First-principles data

| compound | space group | case | functional | result |
|---|---|---|---|---|
| gallium tantalate | C2/m, #12 | conduction electrons | r²SCAN+SOC | Seebeck coefficient at 900 K (doping 1e+18 per cm³) -783 μV/K; Seebeck coefficient at 900 K (doping 1e+19 per cm³) -584 μV/K; Seebeck coefficient at 900 K (doping 1e+20 per cm³) -386 μV/K; Seebeck coefficient at 900 K (doping 1e+21 per cm³) -190 μV/K |
| Na$_3$MoO$_3$N | Pmn2$_1$, #31 | - | DFT-r2SCAN | electronic permittivity 2.73; ionic permittivity 2.34; refractive index 1.65; birefringence 0.112; reflectance below the gap 0.061; electronic polarisability 11.0 Å³ per formula unit |
| MgGaAlO$_4$ | P4$_1$22, #91 | - | DFT-r2SCAN | nearest neighbours (Ga–O) 1.86 Å; nearest neighbours (Al–O) 1.89 Å; nearest neighbours (Mg–O) 2.03 Å |
| lithium platinate | C2/m, #12 | - | DFT-r2SCAN | rms displacement along one axis at 0 K (Li) 0.093 Å; rms displacement along one axis at 0 K (Pt) 0.025 Å; rms displacement along one axis at 0 K (O) 0.053 Å |